First-principles data

Calculations on Rh₅YAs₂ in Immm with DFT-r2SCAN yield an electrons per atom (filled shells, Y 4d) of 1.9, a band centre from the Fermi level (filled shells, Y 4d) of -2.55 eV, an electrons per atom (filled shells, Rh 4d) of 8.2, a band centre from the Fermi level (filled shells, Rh 4d) of -2.56 eV, an electrons per atom (filled shells, As 4s) of 1.5 and a band centre from the Fermi level (filled shells, As 4s) of -12.51 eV.

Calculations on Os₅Tb₁₂C₁₅ in P-62m with DFT-r2SCAN yield an electrons per atom (filled shells, Tb 5d) of 2.0, a band centre from the Fermi level (filled shells, Tb 5d) of -3.28 eV, an electrons per atom (filled shells, Os 5d) of 6.6, a band centre from the Fermi level (filled shells, Os 5d) of -3.76 eV, an electrons per atom (filled shells, C 2p) of 3.2 and a band centre from the Fermi level (filled shells, C 2p) of -4.03 eV.

Calculations on Mn₃Cs₆Cl₁₄ in P3 with r2SCAN+U+rVV10 yield an electrons per atom (filled shells, Cs 5p) of 6.0, a band centre from the valence band top (filled shells, Cs 5p) of -6.65 eV, an electrons per atom (filled shells, Mn 3d) of 5.1, a band centre from the valence band top (filled shells, Mn 3d) of -2.95 eV, an electrons per atom (filled shells, Cl 3p) of 5.6 and a band centre from the valence band top (filled shells, Cl 3p) of -1.88 eV.

Calculations on C7H2ClF3O2 in P21/c with r2SCAN+rVV10 yield an electrons per atom (filled shells, Cl 3p) of 5.0, a band centre from the valence band top (filled shells, Cl 3p) of -3.16 eV, an electrons per atom (filled shells, F 2p) of 5.2 and a band centre from the valence band top (filled shells, F 2p) of -6.01 eV.